DFT results

Si(100)-(2×1), with one Cl on each dimer atom, etch step (*O)(*Si)(*SiCl)SiCl + Cl2(g) → (*O)(*SiCl)SiCl2 + *SiCl (Cl2 breaking the Si-Si back bond; O inserted in one of its back bonds), 1.18 nm² cell by r2SCAN+rVV10 → length of the new Si-Cl bond in the product (shorter of two) 2.04 Å, length of the new Si-Cl bond in the product (longer of two) 2.10 Å
amorphous SiO₂ with 1.4 × 10¹⁴ free OH groups/cm², etch step (*O)2SiF2 + HCl(g) → (*O)SiClF2 + *OH (HCl breaking the Si-O back bond; once the site has reacted with 1 HF), at the Si atom initially bonded to two F (1.58, 1.58 Å) and two O (1.59, 1.61 Å), 1.59 Å bond cleaved, 1.45 nm² surface cell by r2SCAN+rVV10 (remark: one patch of a glass that a learned potential made; one site of one small amorphous model; the surface is metastable, as it has a lower form) → length of the new Si-Cl bond in the product 1.98 Å, length of the new O-H bond in the product 0.96 Å